First-principles data

We ran r2SCAN+rVV10 on a short-circuited Cu(001)/PbZr0.5Ti0.5O3(001)/Cu(001) capacitor with a tetragonal P4mm film (16 cation planes thick, ending in (Zr,Ti)O2 below and PbO above, ordered alloy, fcc Cu strained to fit the film, single domain, polarized toward the top interface) (remark: not checked against measurements) and found that its zero-field out-of-plane polarisation of the structure at the centre of the film is 82.0 μC cm⁻², its dielectric displacement at the film centre is 81.2 μC cm⁻², its out-of-plane strain at the film center relative to bulk with the same in-plane lattice parameters is -0.1 % and its avg. out-of-plane polar cation–anion offset (bulk) is 0.42 Å. When a wurtzite Al0.67Sc0.33N(0001) thin-film capacitor with its top and bottom Mo(110) electrodes shorted together (8 cation planes thick, ordered alloy with zigzag chains of the rarer cation, bcc Mo strained to fit the film, abrupt single-domain model, with Al in place of the metal of the electrode's first plane at its top interface, polarized away from the top interface) is calculated with r2SCAN+rVV10 (remark: not checked against measurements; an electrode reconstructed), the P_⊥ (E = 0, mid-film structure, vs. layered hexagonal) is 111.2 μC cm⁻², the dielectric displacement at the film centre is 113.3 μC cm⁻² and the out-of-plane strain at the film center relative to bulk with the same in-plane lattice parameters is 0.5 %. When a wurtzite Al0.86B0.14N(0001) thin-film capacitor with its top and bottom Al(111) electrodes shorted together (8 cation layers thick, ordered alloy with minority cations in zigzag chains, fcc Al strained to match the film, abrupt interfaces, single domain) is calculated with r2SCAN+rVV10 (remark: not checked against measurements; the electrode is strained by up to 5.2%; an electrode reconstructed), the P_⊥ (E = 0, mid-film structure, vs. layered hexagonal) is 138.4 μC cm⁻², the dielectric displacement at the film centre is 138.5 μC cm⁻² and the out-of-plane strain at the film center relative to bulk with the same in-plane lattice parameters is 0.1 %. We ran r2SCAN+rVV10 on a short-circuited Au(001)/PbTiO3(001)/Au(001) capacitor with a tetragonal P4mm film (t = 17 cation planes, PbO termination, face-centred cubic Au electrodes at the film's in-plane lattice constant, abrupt monodomain slab) (remark: not checked against measurements; the electrode is strained by up to 5.7%) and found that its zero-field out-of-plane polarisation of the structure at the centre of the film is 68.2 μC cm⁻², its dielectric displacement at the film centre is 66.1 μC cm⁻² and its out-of-plane strain at the film center relative to bulk with the same in-plane lattice parameters is -2.8 %.